Simulation summary

We ran HSE06-D3(BJ) on the band of the bend of OH bonded to Hf and Si (one mode per cell) at the reacting site before the step O-HfCl3* + H2O2 → O-HfCl2(OOH)* + HCl (earlier: HfCl4 binds at O-H and loses Cl as HCl) on OH-terminated α-cristobalite SiO₂(101) with 4.9 single Si-OH groups per nm² (in-plane cell area of 1.6 nm²) (remark: not checked against measurements) and found that its infrared intensity (per cell, field normal to the surface) is 150 km/mol.